Simulation summary

crystal & space group & system & theory & result \\
\hline
rhombohedral TaNb₅C₆ & R32, no. 155 & substitutional B impurity at the C site (site 3 of 3), 1 out of 12 & DFT-PBEsol & DOS within ~0.4 eV of E_F 0.416 states/eV per atom \\
rhombohedral HgZn₄Se₂Te₃(11-20) slab & R3m, no. 160 & 4.2-Å-thick slab & HISS & theoretical E_gap 3.18 eV \\
rhombohedral Al₂PAs & R3m, no. 160 & neutral Al antisite on the P site (site 2 of 4), 48-site supercell, all Δμ = 0 relative to the elemental phases & DFT-PBEsol & defect formation energy 4.17 eV \\
BaMg₂Au & - & thin film exposing the (001) face, approximately 13 Å thick, indexed in the ordered unit cell, with Li on the outermost Mg sites & rev-vdW-DF2 & DOS within ~0.2 eV of E_F 0.659 states/eV per atom \\
orthorhombic cadmium stannate & Pbam, no. 55 & substitutional Ge impurity at the Cd site, 1 out of 8 & DFT-PBEsol & substitutional energy 0.57 eV \\
orthorhombic MgCoAs & Pnma, no. 62 & - & DFT-PBEsol & DOS within ~0.4 eV of E_F 0.595 states/eV per atom \\
rhombohedral Sr₃CaPt₂Pd & R3m, no. 160 & - & PET-OMat-S (machine-learned potential) & shear sound speed (polycrystalline) 1.649 km s⁻¹; Debye temperature from elastic constants 180.8 K \\
TaAs2 & I4/mmm & - & DFT (LDA) & DOS within ~0.2 eV of E_F 0.454 states/eV per atom; mean carrier speed at the Fermi energy 8.866 10⁵ m/s \\
trigonal Li₂PtBr₆ & P-31m, no. 162 & - & r2SCAN+rVV10 & hole effective mass (harmonic mean over directions) 1.711 mₑ \\
monoclinic Si₂S & P2₁/m, no. 11 & - & BEEF-vdW & volume per atom 22.6 Å^3/atom \\
orthorhombic HfZr₂ZnO & Cmc2₁, no. 36 & - & MACE-MPA-0 (machine-learned potential) & Hill-averaged shear modulus G_H 64.27 GPa; polycrystalline Young's modulus (Hill) 169.1 GPa; frequency of the highest optical mode at Γ in the computed cell 363.7 1/cm; formation energy referenced to the Cmcm phases of Zr₃ZnO and Hf₃ZnO -6.752 meV atom⁻¹; ν_H 0.315; aggregate compressional wave velocity V_P 5.231 km s⁻¹ \\
monoclinic Sc₄GeTe₄(110) slab & C2/m, no. 12 & 3.8-Å-thick slab & DFT-PBEsol & ionisation energy 4.62 eV \\